compound & symmetry & system & functional & result \\
\hline
Ba$_4$InN$_2$ & C2/m & (111) facet & r2SCAN+rVV10 & work function 2.13 eV \\
Mg$_3$Co$_4$ZnSnGe$_3$ & P4/nmm & - & r²SCAN & density 6.35 g/cm³; energy above competing phases 29 meV/atom; cohesive energy 3.51 eV/atom; states at Fermi level 0.47 per eV per atom \\